## PtTiF6 (C2/m)
r2SCAN+rVV10 results
elastic constant C44: 32.7 GPa
elastic constant C55: 16.9 GPa
elastic constant C66: 17.8 GPa
elastic constant C15: -4.0 GPa
elastic constant C25: -14.4 GPa
elastic constant C35: -6.9 GPa

## Ca2Rh2Al3 (C2/m)
r²SCAN results
elastic constant C44: 79.0 GPa
elastic constant C55: 41.1 GPa
elastic constant C66: 35.4 GPa
elastic constant C15: -4.6 GPa
elastic constant C25: 11.9 GPa
elastic constant C35: 25.3 GPa

## AgTeOF3 (#86)
r²SCAN results
elastic constant C11: 54.2 GPa
elastic constant C12: 25.3 GPa
elastic constant C13: 37.3 GPa
elastic constant C33: 70.6 GPa
elastic constant C44: 13.9 GPa
elastic constant C66: 10.4 GPa

## Mg6Rh5In (Immm)
r²SCAN results
elastic constant C11: 209 GPa
elastic constant C12: 80.3 GPa
elastic constant C13: 57.7 GPa
elastic constant C22: 143 GPa
elastic constant C23: 100 GPa
elastic constant C33: 195 GPa

## parsonsite (Pb2UO2(PO4)2)
r²SCAN results
elastic constant C45: -4.0 GPa
elastic constant C46: -3.4 GPa
elastic constant C56: -4.0 GPa

## intermetallic La2Ni4Ga5 (#69)
r²SCAN results
elastic constant C44: 70.2 GPa
elastic constant C55: 61.3 GPa
elastic constant C66: 49.2 GPa

## MgMnZn6 (Pmm2)
r²SCAN results
elastic constant C44: 23.0 GPa
elastic constant C55: 52.3 GPa
elastic constant C66: 54.8 GPa

## indium uranium oxide InU3O10 (#2)
r2SCAN+U results
elastic constant C45: 15.4 GPa
elastic constant C46: -33.4 GPa
elastic constant C56: -43.2 GPa

## CaLaPt2 (Amm2)
r²SCAN results
elastic constant C44: 25.1 GPa
elastic constant C55: 39.9 GPa
elastic constant C66: 36.1 GPa

## silver nickel fluoride AgNiF5 (#15)
r2SCAN+U results
elastic constant C46: -5.6 GPa

## Dy3NS3 (#62)
r²SCAN results
elastic constant C44: 49.9 GPa
elastic constant C55: 44.7 GPa
elastic constant C66: 25.4 GPa

## VMo5 (Cmmm)
r²SCAN results
elastic constant C44: 94.6 GPa
elastic constant C55: 162 GPa
elastic constant C66: 94.1 GPa

## intermetallic Mg3Ga8 (#12)
r²SCAN results
elastic constant C46: 0.4 GPa

## NbOIBr2 (#5)
r2SCAN+rVV10 results
elastic constant C46: 1.1 GPa

## BaVAs2O8 (#14)
r2SCAN+U results
elastic constant C44: 27.4 GPa
elastic constant C55: 20.3 GPa
elastic constant C66: 29.7 GPa
elastic constant C15: -15.8 GPa
elastic constant C25: -2.7 GPa
elastic constant C35: 6.1 GPa

## magnesium cadmium selenide Mg2CdSe3 (#9)
r2SCAN+rVV10 results
elastic constant C44: 13.9 GPa
elastic constant C55: 14.0 GPa
elastic constant C66: 19.0 GPa
elastic constant C15: 7.0 GPa
elastic constant C25: -7.1 GPa
elastic constant C35: 0.0 GPa

## PrAgPb (P63mc)
r²SCAN results
elastic constant C11: 122 GPa
elastic constant C12: 58.8 GPa
elastic constant C13: 37.3 GPa
elastic constant C33: 94.1 GPa
elastic constant C44: 44.2 GPa

## ordered In0.5Ga0.5O (#166)
r²SCAN results
elastic constant C11: 283 GPa
elastic constant C12: 96.7 GPa
elastic constant C13: 60.2 GPa
elastic constant C33: 410 GPa
elastic constant C44: 52.8 GPa
elastic constant C14: 5.2 GPa

## ilmenite-type sodium bismuthate(V)
r²SCAN results
elastic constant C15: 3.0 GPa

## potassium peroxide (#64)
r²SCAN results
elastic constant C44: 18.6 GPa
elastic constant C55: 19.2 GPa
elastic constant C66: 14.8 GPa

## scandium indium selenide Sc3InSe (#11)
r²SCAN results
elastic constant C46: -7.6 GPa

## ordered AgTe0.5S0.5 (#36)
r2SCAN+rVV10 results
elastic constant C11: 88.2 GPa
elastic constant C12: 50.0 GPa
elastic constant C13: 35.3 GPa
elastic constant C22: 79.6 GPa
elastic constant C23: 44.0 GPa
elastic constant C33: 50.6 GPa

## yttrium scandium sulfide YSc2S4 (#63)
r²SCAN results
elastic constant C11: 178 GPa
elastic constant C12: 59.3 GPa
elastic constant C13: 52.1 GPa
elastic constant C22: 136 GPa
elastic constant C23: 61.4 GPa
elastic constant C33: 142 GPa

## intermetallic MnNiIr2 (#119)
r²SCAN results
elastic constant C11: 343 GPa
elastic constant C12: 223 GPa
elastic constant C13: 183 GPa
elastic constant C33: 419 GPa
elastic constant C44: 152 GPa
elastic constant C66: 186 GPa